DFT results

ScCoAl5 in P4/mmm, neutral Al-on-Sc antisite, 28-atom cell, from the pure elements | DFT-LDA (remark: doubtful: it includes the strain energy of another functional's geometry) | energy of formation 3.12 eV
InAl4P2As3 in Cm, neutral Al vacancy (site 2 of 4), 30-atom cell, from the pure elements | r2SCAN meta-GGA | energy of formation 4.95 eV
CdMgS2 in #26, neutral Cd(i), 32-site supercell, all Δμ = 0 relative to the elemental phases | SOGGA (remark: doubtful: it includes the strain energy of another functional's geometry) | energy of formation 2.22 eV
Pt8Sc2As in #123, neutral Va(Sc), 33-site supercell, all Δμ = 0 relative to the elemental phases | SevenNet-l3i5 (machine-learned potential) | energy of formation 4.76 eV
AlIn4ScN6 in #5, neutral Sc(In) (site 4 of 4), 36-site supercell, all Δμ = 0 relative to the elemental phases | r2SCAN meta-GGA | energy of formation -3.53 eV
MnLiAs in #129, neutral Va(As), 24-site supercell, all Δμ = 0 relative to the elemental phases | GGA-PBEsol | energy of formation 3.49 eV
InScYN3 in #10, neutral Va(Y), 24-site supercell, all Δμ = 0 relative to the elemental phases | r²SCAN+D3(BJ) | energy of formation 9.74 eV
Zn2Cu7 in #189, neutral Va(Cu) (11-fold site), zinc-rich, 27 atoms/cell | SevenNet-l3i5 (machine-learned potential) | energy of formation 0.88 eV
AlGaIn2P4 in #6, neutral Va(Al) (site 2 of 2), 32-site supercell, all Δμ = 0 relative to the elemental phases | r2SCAN meta-GGA (remark: doubtful: the cell, or its vacuum, may be too small for this result) | energy of formation 4.16 eV
TaAu5 in P4/mmm, neutral Au vacancy (site 3 of 3), 24-atom cell, Au-rich | GGA-PBEsol | energy of formation 1.88 eV
Zn8ScMg3 in #156, neutral Va(Zn) (site 1 of 4), 36-site supercell, all Δμ = 0 relative to the elemental phases | PET-OMat-S (machine-learned potential) | energy of formation 0.66 eV
Al3IrRu2Sc3 in #189, neutral Va(Sc), 27-site supercell, all Δμ = 0 relative to the elemental phases | r2SCAN meta-GGA | energy of formation 3.62 eV
Ag2Ba2AsSb in #187, neutral Va(As), 24-site supercell, all Δμ = 0 relative to the elemental phases | SevenNet-l3i5 (machine-learned potential) | energy of formation 1.92 eV
TiHfGe2O8 in #44, neutral H(i), 24-site supercell, all Δμ = 0 relative to the elemental phases | r2SCAN meta-GGA (remark: doubtful) | energy of formation 0.51 eV
SnAg2Te3 in #9, neutral Va(Ag) (site 1 of 2), 36-site supercell, all Δμ = 0 relative to the elemental phases | HSE06 hybrid DFT (remark: doubtful: it includes the strain energy of another functional's geometry) | energy of formation 0.72 eV
GaIn4AsSb4 in #44, neutral Va(Sb) (site 3 of 4), 30-site supercell, all Δμ = 0 relative to the elemental phases | vdW-DF2 (remark: doubtful: it includes the strain energy of another functional's geometry) | energy of formation 0.59 eV